Computed values

[r2SCAN+rVV10] CdS2O3·2H2O (P2_1/c): energy of formation = -1.13 eV per atom